Computed values

With PBEsol, we obtain for Cu6InSn in Fm-3m (on the lattice of Ag6InSn) a N(E) within ~0.2 eV of EF of 0.369 states/eV per atom.

Calculations on Ba3Ca3BiSb2H3 in R32 with AM05 yield a volume of 28 Å³/atom.

With MS1, we obtain for KCuCl2 in I-42d a hole eff. mass (directional harmonic avg.) of 2.208 mₑ.

With MACE-MPA-0 (machine-learned potential), we obtain for TiMo3Si2C6 in P3m1 (+1.5% uniaxial strain along [0001], other dimensions held) a strain energy of 1.900 meV per atom and a stress along the uniaxial loading direction (positive for tension) of 3.337 GPa.

Calculations on Ag2YBiTe4 in P2/m with r²SCAN yield a volume of 30 Å³/atom.

With HSE06, we obtain for FrYS2 in P63/mmc a computed Eg of 3.1 eV.

With r²SCAN, we obtain for ordered AlAs0.4P0.6 in R3m a computed minimum direct energy gap of 2.667 eV.

Calculations on MgZn2As2 in P-3m1 with TM (remark: doubtful: the cell isn't fully relaxed) yield a hole eff. mass (directional harmonic avg.) of 0.214 mₑ.